Calculated properties

According to HSE06-D3(BJ)//r2SCAN+rVV10, the reaction AsH2C(CH3)3(g) → AsHC(CH3)3* + H* (dissociative adsorption) at the two atoms of one dimer (bare Ge and bare Ge) on 2×1-reconstructed Si(001), otherwise H-terminated (2.36 nm² supercell) (remark: not checked against measurements) has a precursor-state adsorption energy before reaction (negative = bound) of -1.47 eV and an E_rxn (product vs. separated reactants) of -2.29 eV.

According to r2SCAN+rVV10, tetrakis(dimethylamido)hafnium adsorbed on a full inhibitor layer of ethanol (bound by EtOH → C2H5O* + ½ H2; 4.2 per nm²), less one molecule per cell, on bare Pt(111) (1.67 nm² cell) has a shortest distance from the molecule's Hf to an inhibitor's O of 2.24 Å, a h(Hf) of the precursor above the uppermost heavy atom of the unperturbed layer of 1.5 Å and a net Bader charge on the adsorbed molecule of 0.71 e.